DFT results

K2SnTe3 (Cmce, #64) / DFT-HSE06 / theoretical direct band gap 1.65 eV / theoretical band gap with SOC 1.47 eV / theoretical minimum vertical band gap in the presence of SOC 1.47 eV
C6H10N18O4 (P2_1/c, #14) / DFT-HSE06 / theoretical direct band gap 3.23 eV / theoretical band gap with SOC 3.13 eV
LiYCdCl6 (P-31c, #163) / DFT-HSE06 / theoretical direct band gap 5.67 eV / theoretical band gap with SOC 5.66 eV
KNa2UBr6 (R3) / DFT-HSE06 / theoretical direct band gap 3.19 eV
CeZrN2Te (P2_1/m, #11) / DFT-HSE06 / theoretical direct band gap 1.17 eV / theoretical band gap with SOC 1.05 eV / theoretical minimum vertical band gap in the presence of SOC 1.06 eV
K3NpCl6 (R-3, #148) / DFT-HSE06 / theoretical direct band gap 3.82 eV
Li3Ti2V2O8 (C2/m, #12) / DFT-HSE06 / theoretical direct band gap 1.26 eV
Mg3Mn4O7 (Immm, #71) / DFT-HSE06 / theoretical direct band gap 3.39 eV
LiLaAmSbO6 (P-1, #2) / DFT-HSE06 / theoretical direct band gap 3.19 eV
C10H12Cl2N2Si (C2/c, #15) / DFT-HSE06 / theoretical direct band gap 4.58 eV / theoretical band gap with SOC 4.57 eV
NaIn2MoF8 (C2/m, #12) / DFT-HSE06 / theoretical direct band gap 3.41 eV
MgSe2 (C2/m) / r²SCAN+rVV10 / theoretical direct band gap 0.10 eV